{"compound": "amorphous SiO2 with 4.1 OH per nm²", "system": "band of the O-H stretch of weakly hydrogen-bonded OH bonded to Si (one mode per cell) at the reacting site after the step O-H* + O-Hf(NEtMe)3* → (O)2Hf(NEtMe)2* + HNEtMe (earlier: Hf(NEtMe)4 binds at O-H and loses NEtMe as HNEtMe), 1.5 nm² cell", "method": "r²SCAN+rVV10", "remark": "not checked against measurements; one small patch, and a learned potential made the glass; the product may have lower forms", "IR intensity per cell with the field normal to the surface [km/mol]": 0.6}
{"compound": "a-InGaZnO4 terminated by OH at an areal density of 6.9 nm⁻²", "system": "band of the O-H stretch of OH bonded to Ga (one mode per cell) at the reacting site before the step O-H* + O-AlMe2* → (O)2AlMe* + CH4 (earlier: AlMe3 monomer binds at O-H and loses Me as CH4), computational cell 1.2 nm² in area", "method": "r²SCAN+rVV10", "remark": "not checked against measurements; one small patch, and a learned potential made the glass; noisy force constants", "IR intensity per cell with the field normal to the surface [km/mol]": 3.7}